DFT results

[DFT (r2SCAN)] alpha-tungsten monoboride, tungsten 4f core state, reference: tungsten, in space group 229: binding energy EB (EF = 0) = 31.82 eV, core-level binding energy shift = 0.42 eV, initial-state contribution to the binding energy shift = 0.53 eV, final-state part of the XPS binding energy shift = -0.11 eV